First-principles data

r²SCAN predicts that Ga3Al2NSb4 in R3m has a formation energy of 0.01 eV per atom.
GGA-PBEsol predicts that cinnabar-type CdTe (+1.2% biaxial strain in the (10-10) plane) has a lowest optical phonon at the zone centre (negative if imaginary) of 11.60 cm⁻¹.
r2SCAN+D3(BJ) gives GeHf3O8 in Pmmm, No. 47 a computed band gap of 2.27 eV.
MVS gives NbO4Y in P21/c, No. 14 a hole mass (harmonic mean over directions) of 3.520 m_e.
rev-vdW-DF2 predicts that BaCuGe3 in I4mm, No. 107 has a bulk modulus of 56 GPa.
GGA-PBEsol predicts that BaGa2Ni3 in P6/mmm, No. 191 has a density of states within about 0.2 eV of the Fermi level of 0.386 states/eV per atom, a shear modulus (Hill average) of 48.94 GPa, a Young's modulus (Hill average) of 126.9 GPa, an elastic constant C11 of 157.0 GPa, an elastic constant C12 of 60.95 GPa and an elastic constant C13 of 79.10 GPa.
HSE predicts that scheelite LuNbO4 in I41/a has a computed band gap of 5.35 eV.
HSE12s+SOC predicts that Ag2MoTa4W in Amm2, No. 38 has a density of states within about 0.2 eV of the Fermi level of 0.607 states/eV per atom.
PET-MAD-S 1.6 (machine-learned potential) predicts that Ra2ZnSeO6 in Fm-3m (on the lattice of Ra2ZnTeO6) has a lowest optical phonon at the zone centre (negative if imaginary) of -68.03 cm⁻¹.
MACE-MPA-0 (machine-learned potential) predicts that NiPd2Sc3 in P4/mmm, No. 123 (-3% uniaxial strain along [110]) has a volume of 17.2 Å³ per atom.
r2SCAN+D3(BJ)-ATM gives AgAuSe2Sr2Te4Y2 in Amm2, No. 38 a hole mass (harmonic mean over directions) of 0.317 m_e and an energy of mixing from SrYAuSeTe2 and SrYAgSeTe2 in the Cmcm structure of -0.503 meV/atom.
HSE gives NbPtTa2 in P4/mmm, No. 123 (remark: without LO-TO splitting) a highest zone-center phonon of 228 cm⁻¹.